Calculated properties

Within DFT-PBEsol, In_{Al} (site 1 of 3) in Al3AuNi4 [#123] (1 in 12) is found to have a ΔE_sub of 1.7 eV.

Within MACE-MPA-0 (machine-learned potential), S_{Se} in In2Ni3Se2 shandite (1 in 8) is found to have a ΔE_sub of -0.3 eV.

Within DFT-PBEsol, Hf_{Ti} (8-fold site) in NiTi5Sb3 [#193] (1 in 20) is found to have a ΔE_sub of 0.3 eV.

Within r2SCAN+SOC, Bi_{Cu} (site 1 of 2) in kesterite SnZnCu2S4 (1 in 10) is found to have a ΔE_sub of 3.2 eV.